First-principles data

Q: What does PBEsol give for MgO: MgO with 1 B, 1 O and 2 H added, and 2 Mg removed, in charge state −1, structure 0c2d95?
A: The energy change from the start is -7.65 eV.

Q: What does PBEsol give for Si: the Si(001) surface with 1 B, 1 P and 3 H added, and 1 Si removed, structure 24be63?
A: The energy change from the start is 0.72 eV.

Q: What does r2SCAN give for GaN: GaN with 2 Mg added, and 2 Ga and 1 N removed, in charge state −1, structure 351e4f?
A: The energy change from the start is -0.59 eV.

Task: estimate the PBEsol result for GaAs: the GaAs(110) surface with 1 O, 1 S and 2 H added, structure b249b5.
Answer: energy change from the start -0.46 eV

Q: What does PBEsol give for SiC: 4H-SiC with 1 O added, and 2 C and 1 Si removed, in charge state +2, structure fff254?
A: The energy change from the start is -2.67 eV.

Task: estimate the PBEsol result for HfO2: monoclinic HfO2 with 3 C, 1 F and 1 H added, and 3 O removed, in charge state +2, structure 357b05.
Answer: energy change from the start -4.88 eV

Q: What does PBEsol give for In2O3: In2O3 with 1 Al, 1 N and 2 H added, and 1 In removed, in charge state −1, structure 356cd3?
A: The energy change from the start is -4.39 eV.

Q: What does PBEsol give for Ge: germanium with 2 C and 1 P added, and 4 Ge removed, in charge state +1, structure 8211f6?
A: The energy change from the start is 0.53 eV.

Q: What does PBEsol give for Ru: the Ru(0001) surface with 3 C and 1 O added, structure 0656a5?
A: The energy change from the start is -0.29 eV.

Task: estimate the PBEsol result for InSe: monolayer InSe with 2 O added and 1 Se removed, structure a2ad58.
Answer: energy change from the start -1.22 eV

Task: estimate the r2SCAN result for InP: InP with 2 N added, and 2 In and 1 P removed, structure 324a20.
Answer: energy change from the start -2.05 eV

Q: What does r2SCAN give for TiN: the TiN(001) surface with 1 Cl, 1 O and 1 H added, and 1 Ti removed, structure b90c6d?
A: The energy change from the start is 0.65 eV.

Q: What does PBEsol give for MoSe2: monolayer MoSe2 with 1 F, 1 Mo and 1 O added, and 1 Se removed, structure d0bddd?
A: The energy change from the start is -5.25 eV.

Task: estimate the PBEsol result for Al2O3: α-Al2O3 with 1 C, 1 N and 1 H added, and 1 Al removed, in charge state −1, structure 54f6ea.
Answer: energy change from the start -7.89 eV

Task: estimate the PBEsol result for MoS2: monolayer MoS2 with 1 Cl and 1 H added, and 1 S removed, structure 8d2682.
Answer: energy change from the start 0.44 eV

Task: estimate the r2SCAN result for InAs: the InAs(110) surface with 1 O and 1 Si added, structure 1bb8fd.
Answer: energy change from the start -1.00 eV